Simulation summary

The reaction In-O + H2S → In-SH + H-O of one molecule with one In-O bond in InGaZnO4 (amorphous) (at one 2.23 Å bond picked for a low transition state, with the attacked In bonded to 6 O, and the leaving O to 1 Ga, 2 Zn and 1 In at angles of 95°, 123° and 126° to the bond, in the product) was studied in r2SCAN+rVV10 (remark: a learned potential made the glass; other bonds change too; the molecule falls apart with no barrier), where its In–O distance (attacked atom to leaving atom) equals 3.78 Å, its d(In–S) between the attacked atom and the S from the molecule equals 2.52 Å, its separation between the incoming molecule's S and the transferred H equals 2.84 Å and its O···H distance (leaving atom to transferred atom) equals 0.98 Å.